Simulation summary

rev-vdW-DF2 run on Hf adsorbed on free-standing single-layer InSe (remark: the same atoms are lower as another defect; not checked against measurements) finished: binding energy of the free neutral atom to the sheet (positive if bound) = 4.72 eV
DFT (r2SCAN) run on PbTaS2 [P63/mmc], r2SCAN structure finished: vF (Fermi-surface average) = 9.23 ×10⁵ m/s
LAK on r²SCAN geometries run on a-Ga-Zn-O (cation ratio Ga:Zn = 2:1), O atom (bonded to 2 Ga and 1 Zn; to 2 Ga and 2 Zn without the defect; 2.49 Å from the defect) at interstitial H (charge +1; as a hydroxyl; nearest metals Zn at 2.2 Å, Zn at 2.4 Å, Zn at 2.5 Å, Ga at 2.7 Å and Zn at 2.9 Å) (remark: such values missed their lab check; a learned potential made the glass) finished: NQCC C_Q for ¹⁷O = -3.71 MHz
PBE0-D3(BJ) run on gas-phase reaction MoOCl → MoCl + O (remark: not checked against measurements) finished: reaction enthalpy at 298 K = 580.0 kJ mol⁻¹, ΔS_reaction (T = 298 K, P = 1 bar) = 119 J/(mol K)
DFT (PBEsol) run on Cu [Fm-3m], step along [1-12] on the (110) surface, unreconstructed, one layer high (remark: the same calculation in r2SCAN+rVV10 missed its lab check) finished: E_step per unit length (extrapolated to L → ∞ from terrace widths L = 4.1–12.4 Å) = 39.3 meV/Å
optB88-vdW//rev-vdW-DF2 run on cyclo[C(CHCH)CHCHCHCH]* → cyclo[C(CHCH)CCHCHCH]* + H* on Ir(211) (remark: not checked against measurements) finished: energy of reaction with all species adsorbed separately = -0.11 eV
harmonic transition-state theory on r²SCAN+rVV10//rev-vdW-DF2 run on HI* → H* + I* on Si-terminated tetragonal MoSi2(112) with 14.5 preadsorbed O atoms per nm², 1.24 nm² cell (remark: the same calculation in rev-vdW-DF2 missed its lab check on clean surfaces' barriers; the layer has a lower arrangement that the search missed; the surface itself rearranges; may include a further rebuilding of the surface; any barrier to entering the layer is left out) finished: log10 of the reactive sticking coefficient at 300 °C, neglecting site blocking by the layer = 0.0
DFT (r2SCAN) run on aluminum at the coincidence-lattice interface of molybdenum (110) with the nitrogen-terminated (111) face of TiN, substituting on the most open Mo site, one solute atom per 0.98 nm², matched at 14:13 surface cells, rotated by 0.8°, TiN strained by 0.2% and -2.7% (remark: not checked against measurements; an idealized interface, with no sites tried inside the TiN) finished: solute segregation energy, referenced to a substitutional site in bulk Mo (negative values favour segregation) = -0.06 eV